First-principles data

We ran PBE0-D3(BJ)//ωB97X-D3(BJ) on the gas-phase dissociative electron attachment e⁻ + InMe2(NC4H8) → InMe(NC4H8)⁻ + CH3 (ligand: pyrrolidino) (remark: not checked against measurements) and found that its E_th (thermochemical, 0 K) is 1.07 eV.

We ran r2SCAN+rVV10 on one Co adatom on unpassivated Si(100) with buckled Si–Si dimers in a p(2×2) arrangement (remark: this method missed its lab check on metal adatoms; the adatom is metastable, as it's lower once it enters or rearranges the surface; it lies within the top layers, so is no ordinary adatom) and found that its adatom binding energy relative to the free atom (negative = bound) is -3.888 eV.

We ran ωB97M-V/SMD//B3LYP-D4 on the second intermediate in the aqueous cleavage of the Si-O bond of Si((CH2)3NH2)(OH)2-OSiH3 (a cluster model of a low-k film or a silane's monolayer) by water (3 further explicit waters, in pure water, associative path; at this point: adduct) and found that its Si–O(leaving group) Wiberg bond index is 0.52, its IAO charge on the central Si atom is 1.76 e and its IAO atomic charge on the departing O atom is -1.04 e.

We ran r2SCAN+rVV10 on the reaction Hf(NMe2)4 → HfC8H24N4(H2)* (in which the surface's O-H bond parts, with what it took from the surface in brackets; Hf(NMe2)4 = tetrakis(dimethylamido)hafnium) at a full inhibitor layer of (dimethylamino)trimethylsilane (bound by SiMe3(NMe2) + H* → SiC3H9* + C2H7N; 2.7 per nm²), less one molecule per cell, on amorphous WO₃ slab with a surface OH density of 4.1 per nm², modeling the native oxide on tungsten (cell footprint 1.46 nm²) (remark: not checked against measurements; one patch of a glass that a learned potential made) and found that its ΔE_rxn (separated reactants → adsorbed products) is -0.89 eV.